r2SCAN molecular dynamics predicts that the nitrogen recoil atom in Si<sub>2</sub>N<sub>2</sub>O (sinoite lattice with c < b < a, 3-fold Si-coordinated site, cell size 200 atoms, temperature 0 K, [-0.82 0.89 1] knock-on, 38° off the vector to a bonded neighbour, O atom 2.5 Å ahead with a lateral offset of 1.0 Å, one simulation with 20.6 eV transferred to the struck atom) has a distance of the struck atom from its site (at 25.89 fs) of 2.21 Å, a distance of the struck atom from its site (at 38.94 fs) of 2.79 Å, a distance of the struck atom from its site (at 60.3 fs) of 3.26 Å, a distance of the struck atom from its site (at 87.99 fs) of 3.30 Å, a distance of the struck atom from its site (at 130.09 fs) of 3.39 Å and a distance of the struck atom from its site (at 196.18 fs) of 3.46 Å.
r2SCAN molecular dynamics gives the boron recoil atom in BN (hexagonal BN structure, bonded to 3 N, 192-atom cell at 0 K, at r2SCAN+rVV10's lattice, kicked about 3° off [0001], 88° from pointing at a bonded neighbour, on a line that passes 0.2 Å from the N atom 3.2 Å ahead, one trajectory after a recoil of 39.1 eV) a distance of the struck atom from its site (at 2.13 fs) of 0.56 Å, a distance of the struck atom from its site (at 2.99 fs) of 0.77 Å, a distance of the struck atom from its site (at 4.76 fs) of 1.20 Å, a distance of the struck atom from its site (at 7.14 fs) of 1.73 Å, a distance of the struck atom from its site (at 10.31 fs) of 2.31 Å and a distance of the struck atom from its site (at 15.24 fs) of 2.37 Å.
r2SCAN molecular dynamics predicts that the tellurium recoil atom in Sb<sub>2</sub>Te<sub>3</sub> (tetradymite, 6 × Sb coordination, 140-atom box at 0 K, r2SCAN+rVV10 equilibrium lattice, recoil about 3° off [10-10] and 36° off a bond, impact parameter 1.9 Å to the Sb atom 2.6 Å downstream, one 10.9 eV trajectory) has a distance of the struck atom from its site (at 82.1 fs) of 2.31 Å, a distance of the struck atom from its site (at 118.16 fs) of 2.69 Å, a distance of the struck atom from its site (at 178.16 fs) of 2.65 Å, a distance of the struck atom from its site (at 260.66 fs) of 1.98 Å, a distance of the struck atom from its site (at 395.59 fs) of 0.27 Å and a distance of the struck atom from its site (at 590.59 fs) of 0.40 Å.
r2SCAN molecular dynamics gives a recoiling S atom in MoS2 (2H polytype, bonded to 3 Mo, 150-atom cell at 0 K, at r2SCAN+rVV10's lattice, kicked about 3° off [10-10], 65° from pointing at a bonded neighbour, on a line that passes 1.4 Å from the Mo atom 3.7 Å ahead, one trajectory after a recoil of 15.7 eV) a distance of the struck atom from its site (at 3.48 fs) of 0.34 Å, a distance of the struck atom from its site (at 5.86 fs) of 0.56 Å, a distance of the struck atom from its site (at 8.33 fs) of 0.78 Å, a distance of the struck atom from its site (at 12.26 fs) of 1.12 Å, a distance of the struck atom from its site (at 18.13 fs) of 1.55 Å and a distance of the struck atom from its site (at 26.92 fs) of 2.09 Å.
r2SCAN molecular dynamics predicts that the tungsten recoil atom in WSe<sub>2</sub> (2H, PKA with 6 Se neighbours, 150 atoms, T = 0 K, r2SCAN+rVV10 lattice, ≈3° from one bond vector, heading into that neighbour, 3° from the closest bond vector, θ<sub>c</sub> = 131°, passing 0.1 Å from the Se atom 2.5 Å ahead, one run with E<sub>PKA</sub> = 17.2 eV) has a distance of the struck atom from its site (at 10.64 fs) of 0.44 Å, a distance of the struck atom from its site (at 13.53 fs) of 0.55 Å, a distance of the struck atom from its site (at 19.99 fs) of 0.76 Å, a distance of the struck atom from its site (at 30.05 fs) of 0.98 Å, a distance of the struck atom from its site (at 41.95 fs) of 1.13 Å and a distance of the struck atom from its site (at 63.19 fs) of 1.32 Å.
r2SCAN molecular dynamics predicts that the oxygen recoil atom in InGaZnO<sub>4</sub> (layered structure with Ga/Zn ordering, lattice parameters b < a < c, bonded to 1 Ga and 3 In, 182-atom cell, 0 K, knock-on direction [-1 0.49 -0.37], 60° away from the nearest bond direction, path passing 0.8 Å from the Zn atom 3.7 Å ahead, one trajectory after a 20.6 eV recoil) (remark: may be off, as a trajectory didn't conserve energy well) has a distance of the struck atom from its site (at 28.47 fs) of 2.76 Å, a distance of the struck atom from its site (at 41.26 fs) of 2.89 Å, a distance of the struck atom from its site (at 63.08 fs) of 2.88 Å, a distance of the struck atom from its site (at 92.71 fs) of 3.19 Å, a distance of the struck atom from its site (at 139.7 fs) of 3.25 Å and a distance of the struck atom from its site (at 209.96 fs) of 3.37 Å.
r2SCAN molecular dynamics gives a recoiling S atom in WS2 (2H polytype, bonded to 3 W, 150-atom cell at 0 K, at r2SCAN+rVV10's lattice, kicked along [-0.18 -0.82 1 0.12], 50° from pointing at a bonded neighbour, on a line that passes 0.8 Å from the W atom 3.9 Å ahead, one trajectory after a recoil of 11.9 eV) a distance of the struck atom from its site (at 442.15 fs) of 1.64 Å.
r2SCAN molecular dynamics predicts that a recoiling P atom in GaP (F-43m) (bonded to 4 Ga, 144-atom cell at 0 K, kicked along [1 0.08 0.09], 55° from pointing at a bonded neighbour, on a line that passes 1.4 Å from the Ga atom 4.3 Å ahead, one trajectory after a recoil of 15.7 eV) has a distance of the struck atom from its site (at 435.12 fs) of 4.12 Å and a distance of the struck atom from its site (at 654.26 fs) of 4.37 Å.